Relaxed structures from a DFT study of the etch step (*N)2(*NH)Sn(NH2) + HF(g) + H2O(g) → (*N)2(*NH)SnF + H2O(g) + NH3(g) (HF replacing NH2, with H2O as the proton's relay; Sn in place of the reacting Si atom) on β-Si3N4(0001) with 6.0 NH2 and 6.0 NH per nm²

They can include metastable forms, forms that only their symmetry keeps from distorting, and reference structures, such as a clean host or a free molecule. Many lattices were held, and may come from another functional. Learned potentials proposed many of the starting structures, and made any amorphous part.

A slab (1 F, 48 H, 69 N, 1 O, 44 Si and 1 Sn atoms), relaxed in r2SCAN+rVV10 with the first 60 atoms held:
164
Lattice="13.1581 0 0 -6.5791 11.3953 0 0 0 25" pbc="T T F"
H 10.907 0.976 6
H 6.859 1.361 6
H 1.971 1.461 6
H 4.328 4.775 6
H 0.28 5.159 6
H 8.55 5.26 6
H -2.251 8.573 6
H 6.859 8.958 6
H 1.971 9.058 6
H 4.546 1.866 6.36
H -0.657 2.727 6.36
H 9.269 3.005 6.359
H -2.033 5.664 6.36
H 5.922 6.525 6.36
H 2.689 6.803 6.359
H 4.546 9.463 6.36
H -0.657 10.323 6.36
H -3.89 10.602 6.359
N 8.772 0 7.197
Si 10.487 0.212 7.197
Si 7.731 1.379 7.197
Si 1.52 2.207 7.197
N -0.203 2.392 7.197
N 4.609 2.426 7.197
N 8.752 2.779 7.197
N 2.193 3.798 7.197
Si 3.908 4.011 7.197
Si 1.152 5.177 7.197
Si 8.099 6.006 7.197
N -1.97 6.225 7.197
N 6.376 6.191 7.197
N 2.173 6.577 7.197
N -4.386 7.597 7.197
Si -2.672 7.809 7.197
Si 7.731 8.975 7.197
Si 1.52 9.804 7.197
N -0.203 9.989 7.197
N 4.609 10.023 7.197
N -4.406 10.375 7.197
N 4.386 0 8.649
N 10.985 1.02 8.649
N 1.97 1.372 8.649
N 6.783 1.406 8.649
Si 5.059 1.591 8.649
Si -1.152 2.42 8.649
Si 9.251 3.586 8.649
N -2.193 3.799 8.649
N 4.406 4.818 8.649
N 0.203 5.205 8.649
N 8.549 5.171 8.649
Si -1.52 5.389 8.649
Si 5.427 6.218 8.649
Si 2.672 7.384 8.649
N 4.386 7.597 8.649
N -2.173 8.617 8.649
N 1.97 8.969 8.649
N 6.782 9.003 8.649
Si 5.059 9.188 8.649
Si -1.152 10.017 8.649
Si -3.908 11.183 8.649
N 8.766 0.012 10.123
Si 10.487 0.208 10.103
Si 7.729 1.401 10.107
Si 1.5 2.203 10.097
N -0.225 2.398 10.111
N 4.611 2.415 10.095
N 8.752 2.801 10.097
Si 3.914 4.005 10.111
Si 1.159 5.191 10.117
Si 8.084 6 10.101
N -1.947 6.215 10.096
N 6.363 6.199 10.088
N 2.183 6.595 10.1
N 8.774 7.583 10.136
Si -2.665 7.794 10.098
Si 7.738 8.967 10.096
Si 1.513 9.815 10.097
N -0.212 9.98 10.09
N 4.618 10.019 10.092
N -4.36 10.326 10.064
N 2.193 3.797 10.164
N 1.986 1.279 11.439
Si 5.054 1.577 11.548
Si 5.42 6.23 11.546
Si 2.673 7.429 11.548
Si -1.143 9.991 11.55
Si -3.874 11.144 11.499
N 10.973 1.004 11.56
N 6.779 1.439 11.562
Si -1.172 2.403 11.586
Si 9.247 3.611 11.555
N -2.195 3.804 11.633
N 4.426 4.817 11.562
N 0.233 5.229 11.589
N 8.53 5.184 11.56
Si -1.492 5.379 11.555
N 4.393 7.619 11.636
N -2.167 8.598 11.557
N 1.953 8.994 11.553
N 6.804 9.044 11.56
Si 5.079 9.208 11.559
N -2.17 11.368 11.631
N 4.429 2.418 12.916
N 8.748 2.747 12.94
N -2.041 6.235 12.927
N 6.438 6.271 12.913
N -0.166 9.996 12.949
N 4.554 10.065 12.943
N -4.406 10.374 12.943
Si 10.448 0.238 13.03
Si 7.717 1.387 13.025
N -0.293 2.394 13.046
Si 8.122 6.037 13.012
N 2.18 6.602 12.953
Si -2.678 7.811 13.003
Si 7.726 8.993 13.028
Si 1.534 9.81 13.028
Si 3.962 4.079 13.063
Si 1.159 5.237 13.071
N 8.739 0.009 13.151
N -4.379 7.632 13.186
Sn 1.688 2.06 13.263
N 2.282 3.982 13.37
H 9.51 2.664 13.617
H -0.572 3.174 13.642
H -2.476 5.602 13.6
H 2.938 6.576 13.633
H 6.082 6.926 13.609
H 4.145 9.433 13.633
H -3.667 10.361 13.641
H -0.551 10.611 13.663
H 4.781 1.969 13.761
N 6.718 1.444 14.429
N 0.118 5.178 14.447
N 8.67 5.209 14.424
N 6.738 8.938 14.437
N 10.805 1.118 14.466
H 8.43 4.232 14.527
N 4.585 4.864 14.454
H 5.562 5.091 14.55
H -0.607 5.877 14.524
N -2.154 8.615 14.471
H -1.141 8.705 14.518
N 2.086 9.017 14.459
H 11.754 1.411 14.641
H 1.778 8.062 14.581
H 6.037 9.655 14.564
H 6.492 2.361 14.793
N 2.139 1.144 15.057
H 1.513 0.344 15.152
H 6.936 0.811 15.194
H 10.32 0.8 15.296
H 4.131 4.649 15.33
H 0.604 5.044 15.325
H 8.578 5.716 15.294
H -2.466 8.064 15.269
H 7.215 8.713 15.3
H 1.874 9.561 15.29
H -2.441 10.133 15.354
H 3.629 0.218 15.634
H 1.891 1.792 15.803
O -2.382 10.887 15.996
H -0.966 10.908 16.291
F 0.013 10.775 16.432

A slab (45 H, 69 N, 44 Si and 1 Sn atoms), relaxed in r2SCAN+rVV10 with the first 60 atoms held:
159
Lattice="13.1581 0 0 -6.5791 11.3953 0 0 0 25" pbc="T T F"
H 10.907 0.976 6
H 6.859 1.361 6
H 1.971 1.461 6
H 4.328 4.775 6
H 0.28 5.159 6
H 8.55 5.26 6
H -2.251 8.573 6
H 6.859 8.958 6
H 1.971 9.058 6
H 4.546 1.866 6.36
H -0.657 2.727 6.36
H 9.269 3.005 6.359
H -2.033 5.664 6.36
H 5.922 6.525 6.36
H 2.689 6.803 6.359
H 4.546 9.463 6.36
H -0.657 10.323 6.36
H -3.89 10.602 6.359
N 8.772 0 7.197
Si 10.487 0.212 7.197
Si 7.731 1.379 7.197
Si 1.52 2.207 7.197
N -0.203 2.392 7.197
N 4.609 2.426 7.197
N 8.752 2.779 7.197
N 2.193 3.798 7.197
Si 3.908 4.011 7.197
Si 1.152 5.177 7.197
Si 8.099 6.006 7.197
N -1.97 6.225 7.197
N 6.376 6.191 7.197
N 2.173 6.577 7.197
N -4.386 7.597 7.197
Si -2.672 7.809 7.197
Si 7.731 8.975 7.197
Si 1.52 9.804 7.197
N -0.203 9.989 7.197
N 4.609 10.023 7.197
N -4.406 10.375 7.197
N 4.386 0 8.649
N 10.985 1.02 8.649
N 1.97 1.372 8.649
N 6.783 1.406 8.649
Si 5.059 1.591 8.649
Si -1.152 2.42 8.649
Si 9.251 3.586 8.649
N -2.193 3.799 8.649
N 4.406 4.818 8.649
N 0.203 5.205 8.649
N 8.549 5.171 8.649
Si -1.52 5.389 8.649
Si 5.427 6.218 8.649
Si 2.672 7.384 8.649
N 4.386 7.597 8.649
N -2.173 8.617 8.649
N 1.97 8.969 8.649
N 6.782 9.003 8.649
Si 5.059 9.188 8.649
Si -1.152 10.017 8.649
Si -3.908 11.183 8.649
N 8.767 0.009 10.124
Si 10.488 0.205 10.102
Si 7.733 1.398 10.103
Si 1.5 2.202 10.1
N -0.227 2.401 10.113
N 4.619 2.417 10.096
N 8.752 2.8 10.096
Si 3.915 4.002 10.112
Si 1.158 5.189 10.116
Si 8.084 6.002 10.1
N -1.948 6.217 10.095
N 6.362 6.197 10.088
N 2.183 6.592 10.098
N 8.774 7.584 10.134
Si -2.664 7.796 10.1
Si 7.74 8.969 10.095
Si 1.51 9.814 10.095
N -0.213 9.983 10.09
N 4.618 10.018 10.091
N -4.36 10.332 10.067
N 2.192 3.795 10.161
N 1.977 1.282 11.45
Si 5.422 6.224 11.548
Si 2.676 7.423 11.547
N 1.959 8.99 11.547
Si -3.876 11.146 11.509
N 10.972 1.006 11.559
N 6.785 1.429 11.558
Si 5.063 1.582 11.552
Si -1.187 2.414 11.579
Si 9.24 3.614 11.556
N -2.204 3.816 11.632
N 4.426 4.811 11.564
N 0.229 5.225 11.587
N 8.525 5.184 11.559
Si -1.497 5.392 11.56
N 4.394 7.614 11.635
N -2.169 8.602 11.554
N 6.805 9.041 11.555
Si 5.082 9.202 11.554
Si -1.145 9.992 11.552
N -2.169 11.377 11.642
N 4.494 2.447 12.921
N 8.747 2.736 12.938
N -2.032 6.257 12.934
N 6.435 6.263 12.918
N -0.156 9.996 12.943
N 4.566 10.065 12.938
Si 10.46 0.235 13.027
Si 7.72 1.372 13.013
Si 8.121 6.038 13.011
N 2.18 6.595 12.951
Si -2.678 7.835 13.02
Si 7.728 8.994 13.023
Si 1.539 9.806 13.016
N -4.405 10.374 12.951
N -0.339 2.407 13.058
Si 3.949 4.077 13.062
Si 1.159 5.229 13.066
N 8.753 0.003 13.165
N -4.383 7.629 13.182
Sn 1.625 2.046 13.273
N 2.267 3.96 13.359
H 9.504 2.672 13.622
H -0.597 3.207 13.636
H -2.46 5.624 13.612
H 2.944 6.557 13.625
H 6.079 6.922 13.61
H 4.163 9.427 13.626
H -3.634 10.303 13.619
H -0.511 10.668 13.623
H 4.388 1.851 13.738
N 6.72 1.328 14.428
N 0.118 5.18 14.445
N 8.671 5.2 14.419
N -2.239 8.735 14.427
N 6.732 8.931 14.432
N 2.109 9.003 14.438
N 10.816 1.102 14.477
H 8.388 4.236 14.53
N 4.528 4.913 14.452
H -0.59 5.897 14.527
H 11.766 1.408 14.632
H 6.174 2.153 14.639
H 5.512 5.104 14.564
H 1.786 8.058 14.598
H -1.259 8.93 14.578
H 6.062 9.677 14.569
N 2.318 1.191 14.99
H 1.918 0.265 15.111
H 10.378 0.729 15.309
H 7.212 1.02 15.258
H 4.074 4.66 15.319
H 0.606 5.033 15.319
H 8.601 5.716 15.285
H -2.695 8.433 15.278
H 7.219 8.7 15.287
H 2.046 9.563 15.278
H 2.039 1.759 15.786

A slab (1 F, 48 H, 69 N, 1 O, 44 Si and 1 Sn atoms), relaxed in r2SCAN+rVV10 with the first 60 atoms held:
164
Lattice="13.1581 0 0 -6.5791 11.3953 0 0 0 25" pbc="T T F"
H 10.907 0.976 6
H 6.859 1.361 6
H 1.971 1.461 6
H 4.328 4.775 6
H 0.28 5.159 6
H 8.55 5.26 6
H -2.251 8.573 6
H 6.859 8.958 6
H 1.971 9.058 6
H 4.546 1.866 6.36
H -0.657 2.727 6.36
H 9.269 3.005 6.359
H -2.033 5.664 6.36
H 5.922 6.525 6.36
H 2.689 6.803 6.359
H 4.546 9.463 6.36
H -0.657 10.323 6.36
H -3.89 10.602 6.359
N 8.772 0 7.197
Si 10.487 0.212 7.197
Si 7.731 1.379 7.197
Si 1.52 2.207 7.197
N -0.203 2.392 7.197
N 4.609 2.426 7.197
N 8.752 2.779 7.197
N 2.193 3.798 7.197
Si 3.908 4.011 7.197
Si 1.152 5.177 7.197
Si 8.099 6.006 7.197
N -1.97 6.225 7.197
N 6.376 6.191 7.197
N 2.173 6.577 7.197
N -4.386 7.597 7.197
Si -2.672 7.809 7.197
Si 7.731 8.975 7.197
Si 1.52 9.804 7.197
N -0.203 9.989 7.197
N 4.609 10.023 7.197
N -4.406 10.375 7.197
N 4.386 0 8.649
N 10.985 1.02 8.649
N 1.97 1.372 8.649
N 6.783 1.406 8.649
Si 5.059 1.591 8.649
Si -1.152 2.42 8.649
Si 9.251 3.586 8.649
N -2.193 3.799 8.649
N 4.406 4.818 8.649
N 0.203 5.205 8.649
N 8.549 5.171 8.649
Si -1.52 5.389 8.649
Si 5.427 6.218 8.649
Si 2.672 7.384 8.649
N 4.386 7.597 8.649
N -2.173 8.617 8.649
N 1.97 8.969 8.649
N 6.782 9.003 8.649
Si 5.059 9.188 8.649
Si -1.152 10.017 8.649
Si -3.908 11.183 8.649
N 8.768 0.012 10.112
Si 10.487 0.207 10.101
Si 7.734 1.398 10.104
Si 1.495 2.202 10.099
N -0.231 2.401 10.117
N 4.615 2.415 10.101
N 8.75 2.803 10.1
Si 3.909 4 10.1
Si 1.155 5.192 10.119
Si 8.088 6.001 10.1
N -1.946 6.215 10.099
N 6.366 6.193 10.084
N 2.181 6.59 10.097
N 8.775 7.582 10.124
Si -2.665 7.794 10.098
Si 7.741 8.967 10.099
Si 1.513 9.815 10.098
N -0.213 9.982 10.089
N 4.622 10.023 10.09
N -4.362 10.335 10.068
N 2.19 3.794 10.165
N 1.981 1.285 11.454
Si 5.07 1.569 11.549
Si 5.419 6.239 11.531
Si 2.676 7.433 11.539
N 1.963 8.997 11.546
Si 5.09 9.2 11.546
Si -3.872 11.145 11.509
N 10.972 1 11.563
N 6.787 1.428 11.561
Si -1.197 2.414 11.583
Si 9.227 3.615 11.566
N 10.945 3.817 11.641
N 4.422 4.817 11.552
N 0.234 5.22 11.597
N 8.511 5.186 11.567
Si -1.496 5.392 11.567
N 4.395 7.618 11.593
N -2.179 8.6 11.552
N 6.813 9.039 11.561
Si -1.144 9.981 11.551
N -2.166 11.371 11.639
N 4.495 2.439 12.927
N -2.03 6.261 12.942
N 6.41 6.266 12.919
N 2.205 6.59 12.935
N -0.164 9.967 12.941
N 4.561 10.05 12.93
Si 10.455 0.216 13.027
Si 7.721 1.354 13.023
N 8.726 2.738 12.951
Si 3.927 4.054 13.004
Si 8.102 6.05 13.015
Si -2.691 7.836 13.021
Si 1.531 9.795 13.038
N -4.398 10.394 12.962
N -0.343 2.421 13.061
Si 1.17 5.252 13.075
Si 7.729 9.013 13.051
N 2.179 11.386 13.124
N -4.398 7.632 13.156
Sn 1.614 2.049 13.272
N 2.277 3.966 13.375
H 9.485 2.67 13.633
H -0.604 3.221 13.637
H -2.459 5.631 13.621
H -3.609 10.271 13.604
H -0.536 10.604 13.642
H 2.84 6.796 13.711
H 5.941 6.801 13.654
H 4.447 9.414 13.714
H 4.603 1.914 13.789
N 6.75 1.244 14.446
H 5.711 4.748 14.378
N 8.635 5.219 14.428
N -2.282 8.746 14.429
N 10.81 1.074 14.479
H 8.408 4.242 14.546
N 4.694 4.777 14.476
N 0.143 5.201 14.461
H -0.581 5.903 14.537
N 1.833 9.022 14.544
N 6.887 9.158 14.541
H 11.75 1.397 14.646
H 1.328 8.146 14.625
H 6.331 10.005 14.597
H 4.482 5.875 14.682
H -1.312 8.917 14.651
F 4.406 7.215 14.811
H 2.782 8.822 14.845
H 6.225 2.004 14.855
H 6.299 8.4 14.878
H 1.945 0.207 15.04
N 2.045 1.218 15.113
H 7.161 0.673 15.174
H 10.349 0.72 15.307
H 4.425 4.186 15.273
H 0.642 5.083 15.334
H 8.598 5.738 15.295
H -2.826 8.514 15.25
H 1.317 1.531 15.755
H 3.468 1.913 15.794
O 4.265 2.443 16.104
H 4.472 2.117 16.983

A slab (45 H, 69 N, 44 Si and 1 Sn atoms), relaxed in r2SCAN+rVV10 with the first 60 atoms held:
159
Lattice="13.1581 0 0 -6.5791 11.3953 0 0 0 25" pbc="T T F"
H 10.907 0.976 6
H 6.859 1.361 6
H 1.971 1.461 6
H 4.328 4.775 6
H 0.28 5.159 6
H 8.55 5.26 6
H -2.251 8.573 6
H 6.859 8.958 6
H 1.971 9.058 6
H 4.546 1.866 6.36
H -0.657 2.727 6.36
H 9.269 3.005 6.359
H -2.033 5.664 6.36
H 5.922 6.525 6.36
H 2.689 6.803 6.359
H 4.546 9.463 6.36
H -0.657 10.323 6.36
H -3.89 10.602 6.359
N 8.772 0 7.197
Si 10.487 0.212 7.197
Si 7.731 1.379 7.197
Si 1.52 2.207 7.197
N -0.203 2.392 7.197
N 4.609 2.426 7.197
N 8.752 2.779 7.197
N 2.193 3.798 7.197
Si 3.908 4.011 7.197
Si 1.152 5.177 7.197
Si 8.099 6.006 7.197
N -1.97 6.225 7.197
N 6.376 6.191 7.197
N 2.173 6.577 7.197
N -4.386 7.597 7.197
Si -2.672 7.809 7.197
Si 7.731 8.975 7.197
Si 1.52 9.804 7.197
N -0.203 9.989 7.197
N 4.609 10.023 7.197
N -4.406 10.375 7.197
N 4.386 0 8.649
N 10.985 1.02 8.649
N 1.97 1.372 8.649
N 6.783 1.406 8.649
Si 5.059 1.591 8.649
Si -1.152 2.42 8.649
Si 9.251 3.586 8.649
N -2.193 3.799 8.649
N 4.406 4.818 8.649
N 0.203 5.205 8.649
N 8.549 5.171 8.649
Si -1.52 5.389 8.649
Si 5.427 6.218 8.649
Si 2.672 7.384 8.649
N 4.386 7.597 8.649
N -2.173 8.617 8.649
N 1.97 8.969 8.649
N 6.782 9.003 8.649
Si 5.059 9.188 8.649
Si -1.152 10.017 8.649
Si -3.908 11.183 8.649
N 8.767 0.009 10.124
Si 10.488 0.205 10.102
Si 7.733 1.398 10.103
Si 1.5 2.202 10.1
N -0.227 2.401 10.114
N 4.618 2.416 10.096
N 8.752 2.8 10.097
Si 3.914 4.003 10.112
Si 1.158 5.189 10.116
Si 8.084 6.002 10.1
N -1.949 6.217 10.095
N 6.362 6.197 10.088
N 2.183 6.592 10.098
N 8.774 7.585 10.132
Si -2.665 7.796 10.1
Si 7.74 8.969 10.095
Si 1.51 9.814 10.095
N -0.213 9.983 10.09
N 4.618 10.018 10.091
N -4.36 10.332 10.067
N 2.192 3.795 10.16
N 1.978 1.282 11.45
Si 5.422 6.224 11.548
Si 2.677 7.423 11.547
N 1.96 8.99 11.547
Si -3.876 11.146 11.509
N 10.971 1.006 11.558
N 6.785 1.428 11.558
Si 5.062 1.581 11.552
Si -1.188 2.415 11.579
Si 9.239 3.614 11.556
N 10.953 3.817 11.632
N 4.426 4.812 11.564
N 0.229 5.225 11.587
N 8.524 5.184 11.559
Si -1.497 5.393 11.559
N 4.395 7.614 11.634
N -2.17 8.602 11.554
N 6.805 9.042 11.556
Si 5.083 9.202 11.554
Si -1.145 9.992 11.553
N -2.169 11.377 11.642
N 4.494 2.447 12.921
N 8.745 2.736 12.938
N -2.031 6.258 12.934
N 6.434 6.262 12.919
N -0.154 9.992 12.942
N 4.566 10.065 12.938
Si 10.46 0.235 13.027
Si 7.719 1.372 13.013
Si 8.121 6.039 13.012
N 2.181 6.595 12.95
Si -2.678 7.836 13.021
Si 7.727 8.995 13.025
Si 1.541 9.805 13.016
N -4.409 10.377 12.952
N -0.341 2.407 13.058
Si 3.947 4.077 13.061
Si 1.159 5.229 13.065
N 8.753 0.003 13.166
N -4.383 7.631 13.184
Sn 1.623 2.046 13.274
N 2.266 3.959 13.356
H 9.501 2.675 13.623
H -0.602 3.206 13.638
H -2.457 5.625 13.612
H 2.946 6.554 13.623
H 6.077 6.922 13.61
H 4.166 9.426 13.626
H -3.641 10.311 13.624
H -0.512 10.66 13.625
H 4.389 1.851 13.738
N 6.72 1.323 14.43
N 0.119 5.18 14.446
N 8.671 5.203 14.419
N -2.239 8.735 14.429
N 6.732 8.932 14.434
N 2.111 9.002 14.439
N 10.816 1.1 14.479
H 8.386 4.241 14.542
N 4.523 4.915 14.452
H -0.586 5.9 14.533
H 11.765 1.402 14.641
H 6.173 2.146 14.645
H 5.508 5.102 14.567
H 1.794 8.056 14.599
H -1.259 8.926 14.588
H 6.06 9.673 14.581
N 2.307 1.193 14.996
H 1.902 0.269 15.117
H 10.369 0.733 15.309
H 7.214 1.012 15.257
H 4.069 4.654 15.317
H 0.609 5.027 15.318
H 8.625 5.726 15.283
H -2.708 8.45 15.278
H 7.208 8.678 15.289
H 2.052 9.561 15.281
H 2.026 1.764 15.789

A slab (1 F, 48 H, 69 N, 1 O, 44 Si and 1 Sn atoms), relaxed in r2SCAN+rVV10 with the first 60 atoms held:
164
Lattice="13.1581 0 0 -6.5791 11.3953 0 0 0 25" pbc="T T F"
H 10.907 0.976 6
H 6.859 1.361 6
H 1.971 1.461 6
H 4.328 4.775 6
H 0.28 5.159 6
H 8.55 5.26 6
H -2.251 8.573 6
H 6.859 8.958 6
H 1.971 9.058 6
H 4.546 1.866 6.36
H -0.657 2.727 6.36
H 9.269 3.005 6.359
H -2.033 5.664 6.36
H 5.922 6.525 6.36
H 2.689 6.803 6.359
H 4.546 9.463 6.36
H -0.657 10.323 6.36
H -3.89 10.602 6.359
N 8.772 0 7.197
Si 10.487 0.212 7.197
Si 7.731 1.379 7.197
Si 1.52 2.207 7.197
N -0.203 2.392 7.197
N 4.609 2.426 7.197
N 8.752 2.779 7.197
N 2.193 3.798 7.197
Si 3.908 4.011 7.197
Si 1.152 5.177 7.197
Si 8.099 6.006 7.197
N -1.97 6.225 7.197
N 6.376 6.191 7.197
N 2.173 6.577 7.197
N -4.386 7.597 7.197
Si -2.672 7.809 7.197
Si 7.731 8.975 7.197
Si 1.52 9.804 7.197
N -0.203 9.989 7.197
N 4.609 10.023 7.197
N -4.406 10.375 7.197
N 4.386 0 8.649
N 10.985 1.02 8.649
N 1.97 1.372 8.649
N 6.783 1.406 8.649
Si 5.059 1.591 8.649
Si -1.152 2.42 8.649
Si 9.251 3.586 8.649
N -2.193 3.799 8.649
N 4.406 4.818 8.649
N 0.203 5.205 8.649
N 8.549 5.171 8.649
Si -1.52 5.389 8.649
Si 5.427 6.218 8.649
Si 2.672 7.384 8.649
N 4.386 7.597 8.649
N -2.173 8.617 8.649
N 1.97 8.969 8.649
N 6.782 9.003 8.649
Si 5.059 9.188 8.649
Si -1.152 10.017 8.649
Si -3.908 11.183 8.649
N 8.77 0.01 10.121
Si 10.488 0.204 10.09
Si 7.73 1.398 10.104
Si 1.502 2.201 10.099
N -0.226 2.403 10.113
N 4.611 2.414 10.095
N 8.756 2.798 10.102
Si 3.913 4.002 10.111
Si 1.158 5.189 10.117
Si 8.086 6 10.105
N -1.947 6.219 10.093
N 6.363 6.196 10.089
N 2.182 6.594 10.101
N 8.773 7.584 10.13
Si -2.666 7.797 10.099
Si 7.74 8.967 10.094
Si 1.509 9.813 10.097
N -0.213 9.981 10.09
N 4.619 10.018 10.094
N -4.364 10.331 10.065
N 2.191 3.794 10.16
N 1.965 1.275 11.45
N 6.775 1.414 11.549
Si 5.055 1.574 11.548
Si 5.424 6.218 11.55
Si -3.883 11.14 11.511
N 10.982 1.01 11.551
Si -1.182 2.43 11.575
Si 9.236 3.615 11.564
N -2.203 3.821 11.632
N 4.42 4.813 11.561
N 0.23 5.223 11.587
N 8.533 5.189 11.565
Si -1.496 5.399 11.558
Si 2.673 7.426 11.55
N 4.394 7.61 11.639
N -2.172 8.6 11.552
N 1.96 8.994 11.552
N 6.803 9.041 11.557
Si 5.085 9.193 11.553
Si -1.149 9.989 11.553
N -2.177 11.37 11.636
N 4.461 2.436 12.91
N 8.725 2.73 12.926
N 6.437 6.241 12.918
N -2.022 6.261 12.935
N -0.167 9.984 12.948
N 4.554 10.055 12.943
Si 10.408 0.199 12.952
Si 7.691 1.379 13.02
Si 8.123 6.024 13.032
N 2.167 6.616 12.961
Si -2.678 7.835 13.021
Si 7.728 8.981 13.025
Si 1.523 9.797 13.028
N -4.414 10.371 12.954
N 8.734 0.006 13.137
N -0.338 2.425 13.074
Si 3.952 4.078 13.063
Si 1.158 5.244 13.068
N -4.381 7.623 13.174
Sn 1.659 2.054 13.274
N 2.267 3.974 13.351
H -0.528 3.29 13.592
H -2.452 5.624 13.607
H 2.919 6.594 13.648
H 6.068 6.87 13.629
H 4.098 9.415 13.6
H -3.646 10.306 13.625
H -0.526 10.648 13.635
H 4.521 1.88 13.76
H 9.205 2.92 13.806
H 11.898 1.476 14.179
N 6.689 1.299 14.421
N 0.112 5.162 14.439
N -2.25 8.733 14.431
N 6.73 8.9 14.427
N 11.009 0.987 14.463
N 4.54 4.892 14.459
N 8.674 5.258 14.464
H -0.602 5.87 14.542
N 2.127 9.065 14.467
H 5.529 5.048 14.589
H -1.275 8.928 14.609
H 6.015 9.596 14.572
H 6.271 2.172 14.717
H 1.808 8.139 14.711
H 8.521 4.313 14.79
H 10.342 1.718 14.943
N 2.217 1.18 15.023
H 1.814 0.251 15.1
H 11.181 0.274 15.169
H 7.191 0.898 15.212
H 8.899 5.868 15.236
H 4.073 4.634 15.318
H 0.584 4.972 15.313
H -2.738 8.467 15.275
H 7.177 8.614 15.286
H 2.113 9.701 15.261
F 9.43 2.549 15.633
H 1.884 1.735 15.809
H 8.983 1.184 16.273
O 8.76 0.238 16.518
H 8.603 0.256 17.466

A slab (45 H, 69 N, 44 Si and 1 Sn atoms), relaxed in r2SCAN+rVV10 with the first 60 atoms held:
159
Lattice="13.1581 0 0 -6.5791 11.3953 0 0 0 25" pbc="T T F"
H 10.907 0.976 6
H 6.859 1.361 6
H 1.971 1.461 6
H 4.328 4.775 6
H 0.28 5.159 6
H 8.55 5.26 6
H -2.251 8.573 6
H 6.859 8.958 6
H 1.971 9.058 6
H 4.546 1.866 6.36
H -0.657 2.727 6.36
H 9.269 3.005 6.359
H -2.033 5.664 6.36
H 5.922 6.525 6.36
H 2.689 6.803 6.359
H 4.546 9.463 6.36
H -0.657 10.323 6.36
H -3.89 10.602 6.359
N 8.772 0 7.197
Si 10.487 0.212 7.197
Si 7.731 1.379 7.197
Si 1.52 2.207 7.197
N -0.203 2.392 7.197
N 4.609 2.426 7.197
N 8.752 2.779 7.197
N 2.193 3.798 7.197
Si 3.908 4.011 7.197
Si 1.152 5.177 7.197
Si 8.099 6.006 7.197
N -1.97 6.225 7.197
N 6.376 6.191 7.197
N 2.173 6.577 7.197
N -4.386 7.597 7.197
Si -2.672 7.809 7.197
Si 7.731 8.975 7.197
Si 1.52 9.804 7.197
N -0.203 9.989 7.197
N 4.609 10.023 7.197
N -4.406 10.375 7.197
N 4.386 0 8.649
N 10.985 1.02 8.649
N 1.97 1.372 8.649
N 6.783 1.406 8.649
Si 5.059 1.591 8.649
Si -1.152 2.42 8.649
Si 9.251 3.586 8.649
N -2.193 3.799 8.649
N 4.406 4.818 8.649
N 0.203 5.205 8.649
N 8.549 5.171 8.649
Si -1.52 5.389 8.649
Si 5.427 6.218 8.649
Si 2.672 7.384 8.649
N 4.386 7.597 8.649
N -2.173 8.617 8.649
N 1.97 8.969 8.649
N 6.782 9.003 8.649
Si 5.059 9.188 8.649
Si -1.152 10.017 8.649
Si -3.908 11.183 8.649
N 8.767 0.009 10.124
Si 10.488 0.206 10.102
Si 7.733 1.398 10.103
Si 1.5 2.202 10.1
N -0.227 2.401 10.113
N 4.618 2.416 10.096
N 8.752 2.8 10.097
Si 3.914 4.002 10.112
Si 1.158 5.189 10.116
Si 8.084 6.002 10.1
N -1.949 6.217 10.095
N 6.363 6.197 10.088
N 2.183 6.592 10.098
N 8.774 7.584 10.133
Si -2.664 7.796 10.1
Si 7.74 8.969 10.095
Si 1.51 9.814 10.095
N -0.213 9.983 10.09
N 4.619 10.018 10.092
N -4.36 10.332 10.067
N 2.192 3.795 10.161
N 1.978 1.282 11.45
Si 5.422 6.224 11.548
Si 2.676 7.423 11.546
N 1.96 8.99 11.547
Si -3.877 11.146 11.51
N 10.971 1.007 11.558
N 6.785 1.429 11.558
Si 5.062 1.581 11.552
Si -1.187 2.415 11.579
Si 9.24 3.614 11.556
N -2.204 3.816 11.632
N 4.426 4.812 11.563
N 0.229 5.226 11.587
N 8.525 5.184 11.559
Si -1.497 5.393 11.56
N 4.395 7.614 11.635
N -2.169 8.602 11.554
N 6.805 9.041 11.556
Si 5.082 9.202 11.555
Si -1.146 9.992 11.552
N -2.17 11.377 11.642
N 4.494 2.447 12.92
N 8.748 2.736 12.938
N -2.031 6.257 12.934
N 6.435 6.261 12.919
N -0.155 9.995 12.942
N 4.564 10.064 12.937
Si 10.459 0.235 13.026
Si 7.72 1.373 13.013
Si 8.121 6.038 13.012
N 2.179 6.596 12.951
Si -2.677 7.834 13.021
Si 7.728 8.994 13.024
Si 1.54 9.806 13.015
N -4.405 10.374 12.952
N -0.339 2.408 13.058
Si 3.948 4.077 13.062
Si 1.159 5.23 13.065
N 8.753 0.003 13.165
N -4.382 7.63 13.184
Sn 1.625 2.047 13.274
N 2.267 3.96 13.357
H 9.505 2.671 13.622
H -0.598 3.207 13.637
H -2.458 5.624 13.613
H 2.944 6.556 13.624
H 6.078 6.92 13.611
H 4.16 9.427 13.625
H -3.636 10.305 13.622
H -0.511 10.665 13.624
H 4.392 1.852 13.739
N 6.721 1.327 14.429
N 0.119 5.179 14.446
N 8.67 5.201 14.419
N -2.237 8.735 14.428
N 6.729 8.93 14.431
N 2.109 9.004 14.439
N 10.82 1.102 14.476
H 8.389 4.236 14.532
N 4.525 4.912 14.453
H -0.588 5.896 14.533
H 11.772 1.403 14.625
H 6.177 2.153 14.643
H 5.51 5.099 14.569
H 1.788 8.059 14.6
H -1.257 8.927 14.58
H 6.058 9.673 14.569
N 2.308 1.195 14.996
H 1.908 0.268 15.114
H 10.393 0.716 15.308
H 7.216 1.017 15.256
H 4.068 4.658 15.317
H 0.607 5.025 15.318
H 8.607 5.718 15.286
H -2.695 8.435 15.278
H 7.21 8.692 15.288
H 2.041 9.566 15.279
H 2.019 1.762 15.789
